| Compound | Space group | Case | Theory | Remark | Formation energy [eV per atom] |
|---|---|---|---|---|---|
| Ta₆CN₂ | No. 162 | ordered P-31m structure with 33% unlike-atom pairs | rSCAN | doubtful: it includes the strain energy of another functional's geometry | -0.95 |
| vanadium tungsten arsenide V₉W₄As | No. 194 | - | DFT-PBE | - | 0.16 |